## In6Sr4O12Te [I-43m, cubic]
LC-ωPBE results
calculated smallest direct gap: 7.248 eV
shear modulus (Hill average): 13.56 GPa
Young's modulus (Hill average): 38.14 GPa
elastic constant C11: 78.29 GPa
elastic constant C12: 62.37 GPa
elastic constant C44: 19.38 GPa